[LAK on r2SCAN geometries] non-crystalline InGaZnO₄, O atom (bonded to 1 In, 1 Ga and 1 Zn; 2.18 Å from the defect) at an O vacancy holding two H (charge +2; as one H on metal and a hydroxyl; the missing O was bonded to 1 In and 2 Ga; nearest metals Ga at 1.9 Å, Ga at 2.1 Å, In at 2.3 Å, Zn at 2.9 Å and Zn at 3.1 Å) (remark: such values missed their lab check; a learned potential made the glass; includes a lasting rearrangement of the glass): quadrupole coupling C_Q of ¹⁷O = 3.27 MHz